DFT results

Within LDA, KCa4Y3ZrSb3Se4Cl (P4/nmm) is found to have a formation energy of -1.7 eV per atom.
the niobium molybdenum oxide NbMo₃O₁₁ (Cm, monoclinic) was studied in r2SCAN+rVV10, where its formation energy equals -2.3 eV per atom.
(CH₄)(S₈)₂ (P4̄, tetragonal) was studied in r2SCAN+rVV10, where its formation energy equals -0.1 eV per atom.
Within r2SCAN+rVV10, Ba2YCu2Si2 (R-3m) is found to have a formation energy of -0.5 eV per atom.
Within HSE06, the potassium bismuth oxide KBiO₃ (P6₃22, hexagonal) is found to have a formation energy of -1.1 eV per atom.
MgGa₂GeO₆ (R3, rhombohedral) was studied in r2SCAN, where its formation energy equals -2.2 eV per atom.
CsIr₂Al₉ intermetallic (P6/mmm, hexagonal) was studied in BEEF-vdW, where its formation energy equals -0.4 eV per atom.
Within r2SCAN+rVV10, Hf₂ZrGe₃Sb₂Te (P4/nmm, tetragonal) is found to have a formation energy of -0.7 eV per atom.
Within r2SCAN+rVV10, NaSr₅Ni₈Zn₂Si₂ (P3̄m1, trigonal) is found to have a formation energy of -0.3 eV per atom.
Cd(NH3)4C2O4 (P-1) was studied in r2SCAN+rVV10, where its formation energy equals -0.7 eV per atom.
the potassium hafnium tantalum nitride KHf₄Ta₂N₉ (C2/m, monoclinic) was studied in r2SCAN, where its formation energy equals -1.5 eV per atom.
Ge₂TeI₂ (R3̄m, rhombohedral) was studied in HSE06+D3, where its formation energy equals -0.2 eV per atom.